Calculated properties

When AgSb4Se7 [P-3m1] is calculated with r²SCAN+rVV10, the formation enthalpy is -0.25 eV per atom. We ran r2SCAN meta-GGA on tetragonal As2SiV4 [I4/mcm] and found that its formation enthalpy is -0.59 eV per atom. We ran r2SCAN meta-GGA on monoclinic Cr2S6Tl2U [C2/m] and found that its formation enthalpy is -1.11 eV per atom. When Ir4PdIn5 [P4/mmm] is calculated with r2SCAN meta-GGA, the formation enthalpy is -0.24 eV per atom. We ran r²SCAN+rVV10 on hexagonal PRbZn [P-6m2] and found that its formation enthalpy is -0.55 eV per atom. When hexagonal Al3AuNb2 [P6_3/mmc] is calculated with r2SCAN meta-GGA, the formation enthalpy is -0.52 eV per atom. When rhombohedral Mn3OsTa2 [R-3m] is calculated with r2SCAN meta-GGA, the formation enthalpy is -0.19 eV per atom. We ran r²SCAN+rVV10 on K3AgU3S8 [R-3m] and found that its formation enthalpy is -1.56 eV per atom. We ran r²SCAN+rVV10 on triclinic C14H13BrO4 [P-1] and found that its formation enthalpy is -0.20 eV per atom. We ran r2SCAN meta-GGA on orthorhombic O3SnZn [Pnma] and found that its formation enthalpy is -1.70 eV per atom. When hexagonal Ba4O15PtSm4Zn3 [P6_3mc] is calculated with r2SCAN meta-GGA, the formation enthalpy is -2.73 eV per atom. When monoclinic FO4OsRb [C2/m] is calculated with r2SCAN meta-GGA, the formation enthalpy is -1.56 eV per atom. We ran r2SCAN meta-GGA on trigonal CuS2Y [P3m1] and found that its formation enthalpy is -1.60 eV per atom. We ran r²SCAN+rVV10 on triclinic C38H24Co2N6O10 [P-1] and found that its formation enthalpy is -0.25 eV per atom. We ran r2SCAN meta-GGA on YNi2GeSi [I4mm] and found that its formation enthalpy is -0.80 eV per atom. We ran r2SCAN meta-GGA on cubic Pt3Se4 [Fd-3m] and found that its formation enthalpy is -0.34 eV per atom. When tetragonal BiIn7 [I4/mmm] is calculated with r2SCAN meta-GGA, the formation enthalpy is 0.03 eV per atom. We ran r2SCAN meta-GGA on SrNbF6 [C2] and found that its formation enthalpy is -3.62 eV per atom. We ran r2SCAN meta-GGA on tetragonal Ca2InPd4Sn3 [P-4m2] and found that its formation enthalpy is -0.70 eV per atom. We ran r2SCAN meta-GGA on trigonal B2K3O6Sc [P-3m1] and found that its formation enthalpy is -2.67 eV per atom. When hexagonal AlN2Ti4Zn [P-6m2] is calculated with r2SCAN meta-GGA, the formation enthalpy is -1.22 eV per atom. When monoclinic AgC4O12Zn3 [C2] is calculated with r2SCAN meta-GGA, the formation enthalpy is -1.38 eV per atom. When tetragonal Ba3Nb2O5S2 [I4/mmm] is calculated with r2SCAN meta-GGA, the formation enthalpy is -2.76 eV per atom. When triclinic C9H16CuN2O7 [P-1] is calculated with r²SCAN+rVV10, the formation enthalpy is -0.55 eV per atom.